Relaxed structures from a DFT study of interstitial S at the ⟨100⟩ edge dislocation in Mo (Im-3m)

They can include metastable forms and reference structures, such as a clean host or a free molecule. Learned potentials proposed many of the starting structures, and made any amorphous part.

The defect in the perfect supercell (Mo252S), relaxed in PBEsol with the first 28 atoms held:
253
Lattice="21.9088 0 0 10.9544 19.9182 0 0 0 8.8525" pbc="T T T"
Mo 12.519 8.853 0
Mo 10.954 11.066 0
Mo 14.084 11.066 0
Mo 28.169 13.279 0
Mo 20.344 15.492 0
Mo 23.474 15.492 0
Mo 21.909 17.705 0
Mo 10.954 8.853 2.213
Mo 9.39 11.066 2.213
Mo 12.519 11.066 2.213
Mo 17.214 13.279 2.213
Mo 21.909 15.492 2.213
Mo 25.039 15.492 2.213
Mo 23.474 17.705 2.213
Mo 12.519 8.853 4.426
Mo 10.954 11.066 4.426
Mo 14.084 11.066 4.426
Mo 28.169 13.279 4.426
Mo 20.344 15.492 4.426
Mo 23.474 15.492 4.426
Mo 21.909 17.705 4.426
Mo 10.954 8.853 6.639
Mo 9.39 11.066 6.639
Mo 12.519 11.066 6.639
Mo 17.214 13.279 6.639
Mo 21.909 15.492 6.639
Mo 25.039 15.492 6.639
Mo 23.474 17.705 6.639
Mo 9.391 0.002 0
Mo 14.087 2.214 0
Mo 12.518 4.426 0.001
Mo 15.654 4.426 0.004
Mo 18.785 4.432 0.011
Mo 14.083 6.638 0.002
Mo 17.207 6.644 0.004
Mo 20.3 6.726 0.017
Mo 9.394 8.852 -0.001
Mo 15.644 8.852 0.003
Mo 18.763 8.878 0.006
Mo 21.905 8.898 0.013
Mo 25.052 8.896 0.002
Mo 17.21 11.071 0.003
Mo 20.339 11.086 0.003
Mo 26.609 11.083 0.002
Mo 12.521 13.266 -0.001
Mo 15.651 13.274 0.001
Mo 18.777 13.285 0.001
Mo 21.908 13.292 0.001
Mo 14.09 15.472 0.002
Mo 17.218 15.488 0.001
Mo 29.728 15.475 0.001
Mo 12.524 17.661 0.008
Mo 15.664 17.682 0.002
Mo 18.783 17.707 0.001
Mo 31.283 17.66 0.001
Mo 14.121 19.843 0.013
Mo 17.22 19.914 0.002
Mo 1.617 1.988 0.22
Mo 21.811 4.673 0.311
Mo 7.827 -0.001 2.216
Mo 10.954 0.001 2.213
Mo 14.079 0 2.212
Mo 6.268 2.211 2.213
Mo 9.39 2.214 2.212
Mo 12.517 2.213 2.213
Mo 15.643 2.212 2.212
Mo 18.76 2.207 2.192
Mo 21.883 2.193 2.25
Mo 4.717 4.43 2.178
Mo 7.834 4.427 2.206
Mo 10.96 4.425 2.21
Mo 14.085 4.427 2.213
Mo 17.204 4.427 2.222
Mo 6.272 6.647 2.202
Mo 9.395 6.638 2.211
Mo 12.519 6.639 2.214
Mo 15.645 6.64 2.22
Mo 18.764 6.66 2.234
Mo 25.054 6.672 2.194
Mo 7.834 8.856 2.209
Mo 14.081 8.853 2.214
Mo 17.205 8.86 2.219
Mo 20.333 8.888 2.228
Mo 23.481 8.902 2.203
Mo 26.616 8.873 2.204
Mo 6.265 11.072 2.211
Mo 15.646 11.064 2.216
Mo 18.773 11.078 2.219
Mo 21.906 11.093 2.218
Mo 25.044 11.093 2.212
Mo 7.823 13.271 2.21
Mo 10.955 13.266 2.212
Mo 14.087 13.268 2.212
Mo 20.34 13.29 2.213
Mo 23.473 13.293 2.213
Mo 26.605 13.287 2.21
Mo 9.385 15.465 2.211
Mo 12.523 15.465 2.215
Mo 15.655 15.481 2.217
Mo 18.782 15.494 2.215
Mo 28.164 15.486 2.211
Mo 10.948 17.655 2.198
Mo 14.095 17.673 2.221
Mo 17.221 17.699 2.215
Mo 20.346 17.706 2.213
Mo 26.594 17.702 2.209
Mo 29.721 17.684 2.204
Mo 15.659 19.902 2.222
Mo 28.156 19.909 2.204
Mo 31.285 19.888 2.19
Mo 3.17 2.191 2.262
Mo 20.286 4.447 2.295
Mo 23.507 4.446 2.256
Mo 21.905 6.729 2.272
Mo 12.523 19.845 2.252
Mo 3.206 4.45 4.342
Mo 9.39 0.001 4.426
Mo 12.515 0.001 4.426
Mo 1.584 2.209 4.396
Mo 4.709 2.209 4.441
Mo 7.828 2.213 4.426
Mo 10.954 2.213 4.426
Mo 14.081 2.214 4.425
Mo 17.199 2.205 4.424
Mo 20.28 2.181 4.361
Mo 6.276 4.432 4.416
Mo 9.392 4.427 4.425
Mo 12.517 4.425 4.429
Mo 15.644 4.426 4.433
Mo 21.89 4.43 4.396
Mo 7.836 6.643 4.419
Mo 10.959 6.639 4.426
Mo 14.084 6.638 4.428
Mo 17.211 6.643 4.438
Mo 4.723 6.672 4.404
Mo 23.481 6.741 4.363
Mo 6.276 8.866 4.42
Mo 9.396 8.853 4.425
Mo 15.645 8.853 4.432
Mo 18.771 8.865 4.438
Mo 21.9 8.904 4.438
Mo 25.054 8.898 4.414
Mo 7.83 11.066 4.423
Mo 17.211 11.069 4.428
Mo 20.338 11.088 4.429
Mo 23.476 11.094 4.423
Mo 26.612 11.085 4.418
Mo 9.388 13.267 4.425
Mo 12.521 13.266 4.426
Mo 15.651 13.273 4.429
Mo 18.777 13.286 4.429
Mo 21.907 13.292 4.427
Mo 25.04 13.29 4.426
Mo 10.953 15.464 4.421
Mo 14.09 15.471 4.426
Mo 17.217 15.49 4.426
Mo 26.598 15.492 4.424
Mo 29.724 15.472 4.418
Mo 12.528 17.657 4.428
Mo 15.657 17.695 4.432
Mo 18.784 17.706 4.43
Mo 25.032 17.705 4.425
Mo 28.152 17.691 4.419
Mo 31.283 17.66 4.41
Mo 10.95 19.815 4.353
Mo 14.089 19.899 4.439
Mo 17.217 19.915 4.431
Mo 26.593 19.914 4.421
Mo 29.709 19.886 4.406
Mo 18.76 4.428 4.459
Mo 20.342 6.658 4.451
Mo 21.758 1.825 6.392
Mo 23.664 4.782 6.353
Mo 7.822 0.003 6.641
Mo 10.952 0.002 6.639
Mo 14.076 0.002 6.637
Mo 3.072 2.219 6.647
Mo 6.237 2.216 6.64
Mo 9.383 2.214 6.639
Mo 12.518 2.215 6.641
Mo 15.653 2.213 6.639
Mo 18.777 2.193 6.637
Mo 4.706 4.444 6.63
Mo 7.826 4.427 6.634
Mo 10.959 4.425 6.638
Mo 14.094 4.425 6.641
Mo 17.243 4.423 6.646
Mo 9.398 6.638 6.637
Mo 12.521 6.638 6.641
Mo 15.651 6.638 6.644
Mo 6.282 6.653 6.636
Mo 25.12 6.775 6.63
Mo 7.837 8.856 6.635
Mo 14.083 8.851 6.64
Mo 17.209 8.858 6.644
Mo 20.334 8.886 6.641
Mo 23.479 8.906 6.632
Mo 26.634 8.899 6.636
Mo 6.266 11.073 6.637
Mo 15.647 11.064 6.643
Mo 18.774 11.077 6.641
Mo 21.907 11.094 6.645
Mo 25.044 11.092 6.637
Mo 7.824 13.273 6.638
Mo 10.956 13.266 6.637
Mo 14.087 13.269 6.639
Mo 20.34 13.289 6.64
Mo 23.472 13.292 6.639
Mo 26.604 13.285 6.638
Mo 9.384 15.465 6.636
Mo 12.522 15.464 6.641
Mo 15.654 15.482 6.638
Mo 18.781 15.494 6.641
Mo 28.162 15.484 6.637
Mo 10.949 17.65 6.626
Mo 14.096 17.67 6.638
Mo 17.219 17.703 6.642
Mo 20.345 17.707 6.64
Mo 26.592 17.703 6.637
Mo 29.704 17.659 6.635
Mo 12.545 19.82 6.645
Mo 31.218 19.784 6.623
Mo 15.646 19.915 6.646
Mo 28.147 19.903 6.635
Mo 20.421 4.42 6.657
Mo 18.779 6.644 6.652
Mo 21.891 6.73 6.657
S 22.622 3.376 7.614
Mo 15.642 0 8.85
Mo 4.678 2.21 8.849
Mo 17.228 2.212 8.848
Mo 3.091 4.444 8.845
Mo 6.243 4.427 8.844
Mo 7.833 6.641 8.848
Mo 4.71 6.656 8.845
Mo 23.499 6.714 8.843
Mo 7.828 11.065 8.85
Mo 10.954 15.464 8.848
Mo 10.93 19.835 8.843
Mo 29.721 19.902 8.845
Mo 12.516 0.001 8.852
Mo 7.817 2.214 8.852
Mo 10.953 2.214 8.85
Mo 20.37 2.197 8.851
Mo 9.384 4.425 8.851
Mo 10.959 6.637 8.851
Mo 6.271 8.862 8.851
Mo 23.475 11.094 8.851
Mo 9.389 13.267 8.852
Mo 25.04 13.291 8.851
Mo 26.6 15.493 8.85
Mo 25.034 17.707 8.852
Mo 28.156 17.695 8.851
